DFT results

[PET-OMat-S (machine-learned potential)] AuAlTe2 [P3m1], (11-20) surface, 6.6 Å film: surface energy = 0.05 J/m2
[MACE-MPA-0 (machine-learned potential)] orthorhombic Mg2SiO4(010) surface [No. 55], 8.8 Å thick: surface energy = 1.42 J/m2
[PBEsol] wurtzite AlSb(11-20) surface, 4.4 Å thick (remark: doubtful: it includes the strain energy of another functional's geometry): surface energy = 0.53 J/m2
[PBEsol] monoclinic ordered Pt2Ge0.5Si0.5(100) surface [No. 12], 6.6 Å thick: surface energy = 1.33 J/m2
[rev-vdW-DF2] monoclinic Nb2Mo3(100) surface [No. 12], 13.0 Å thick: surface energy = 3.20 J/m2
[PBE] orthorhombic TiNbSi4(010) surface [No. 38], 7.0 Å thick (remark: doubtful: it includes the strain energy of another functional's geometry): surface energy = 1.78 J/m2
[MACE-MPA-0 (machine-learned potential)] MgMnN2 [I-42d], (110) surface, 6.4 Å film: surface energy = 1.10 J/m2
[PBEsol] tetragonal ordered InAs0.6Sb0.4(100) surface [No. 119], 4.4 Å thick: surface energy = 0.42 J/m2